compound  space group  method  result
Mg3Hg3Se4Te2  P3m1, no. 156  GGA-PBEsol  volume per atom 30 Å3/atom
Ca2MgCu4Ga3  P-4m2, no. 115  r²SCAN  formation energy -0.3 eV/atom